Calculated properties

Compound, Symmetry, Method, Remark, Result
GeSi3, P2/m, GFN1-xTB (tight binding), -, mean atomic volume 22.6 A^3/atom
Cd2Hg3SSeTe3, "Cm, #8", HISS, -, electron band mass 0.06 mₑ
Hf2SnN MAX phase, P63/mmc, DFT-r2SCAN, -, mean atomic volume 16.6 A^3/atom
Ga2AlBP4, I-42m, DFT-PBEsol, doubtful, direction-averaged optical dielectric constant 10.47; direction-averaged n(0) 3.236